Simulation summary

* Mg2MnF6 (space group P42/mnm): r2SCAN+U convex hull distance ΔE_hull 7 meV/atom, calculated density 3.46 g/cc
* RbBrCl₂ (space group R-3m, no. 166): r2SCAN+rVV10 energy offset between the first and second valence bands 0.00 eV